LaBiSc2O6 [P-3m1] by AM05 -> mh* (harmonic average over directions) 1.525 m_0
AlB3N2P2 [R3m], at 3 GPa by GGA-PBEsol -> mh* (harmonic average over directions) 0.396 m_0
MnSiN2 [Pna21] by GGA-PBEsol -> mh* (harmonic average over directions) 1.205 m_0, largest atomic spin magnetic moment 3.469 μ_B
Al3LuO6 [R3], biaxial ε∥ = +2.25%, (11-20) plane by GGA-PBE (remark: doubtful) -> mh* (harmonic average over directions) 2.460 m_0
In3BP4 [P-43m], at 1.5 GPa by GLLB-SC -> mh* (harmonic average over directions) 0.495 m_0
SnPbRb2IBr5 [Pmmm] by GGA-PBEsol -> mh* (harmonic average over directions) 0.071 m_0
Zn2GaAl3O8 [Cm], -4.5% biaxial strain in the (010) plane, other dimensions held by DFT-LDA (remark: doubtful) -> mh* (harmonic average over directions) 1.622 m_0
GeSiO4 [Cc], biaxial ε∥ = +2%, (100) plane by revTPSS (remark: doubtful) -> mh* (harmonic average over directions) 4.131 m_0
chalcopyrite MgGeP2 by GGA-PBE -> mh* (harmonic average over directions) 0.279 m_0
Zn3Mg2O5 [Cm], biaxial ε∥ = -1.5%, (001) plane by AM05 (remark: doubtful) -> mh* (harmonic average over directions) 0.751 m_0
TiZrO4 [Pc], +1.5% [100] uniaxial strain, lateral dimensions fixed by GGA-PBEsol (remark: doubtful) -> mh* (harmonic average over directions) 2.645 m_0
Ag2VNbO6 [R3], on the lattice of Ag2TaNbO6 by optB88-vdW (remark: doubtful) -> mh* (harmonic average over directions) 2.816 m_0
AlGa2In2N5 [C2221], [010] axis strained uniaxially by +0.5% by GGA-PBE -> mh* (harmonic average over directions) 0.264 m_0, strain energy per atom 0.127 meV per atom, applied uniaxial stress (σ > 0 for tension) 0.640 GPa
Al2LuLaO6 [R32] by GGA-PBE -> mh* (harmonic average over directions) 0.946 m_0
rhombohedral LaGaO3 by GGA-PBE (remark: doubtful) -> mh* (harmonic average over directions) 1.374 m_0
bixbyite Al2O3 [Ia-3] by r²SCAN -> mh* (harmonic average over directions) 4.030 m_0
HfAl2BaO6 [P4/mmm] by GGA-PBE (remark: doubtful) -> mh* (harmonic average over directions) 2.227 m_0
Cs2Mg2SbBi [P4mm] by PBEsol+D3 -> mh* (harmonic average over directions) 0.445 m_0
PbZnO2 [P4mm] by DFT-LDA (remark: doubtful) -> mh* (harmonic average over directions) 0.841 m_0
Sb2OTe2, sheet, +0.75% biaxial strain in its plane by PBE+D3(BJ) -> mh* (harmonic average over directions) 0.477 m_0
SiO2 [P1], biaxial ε∥ = -0.5%, (001) plane by GGA-PBEsol (remark: doubtful) -> mh* (harmonic average over directions) 4.776 m_0
Sn2Cs2Cl3Br3 [Pmmm] by GGA-PBE -> mh* (harmonic average over directions) 0.078 m_0, total energy with respect to the P-4m2-ordered phase -2.982 meV per atom
Al8In2P5Sb5 [Cm], [010] axis strained uniaxially by +4.5% by GGA-PBE -> mh* (harmonic average over directions) 0.363 m_0, strain energy per atom 13.35 meV per atom, applied uniaxial stress (σ > 0 for tension) 3.560 GPa
YAlO3 [P3m1] by GGA-PBEsol -> mh* (harmonic average over directions) 1.267 m_0, modulus of rigidity (Hill average) 34.31 GPa, E_VRH 92.50 GPa, elastic modulus C11 267.2 GPa, elastic modulus C12 133.9 GPa